DFT results

crystal & method & energy difference ΔE with respect to the starting configuration [eV] \\
\hline
Si: silicon with 2 Si added, in charge state +2, structure e00ec6 & PBEsol & -0.53 \\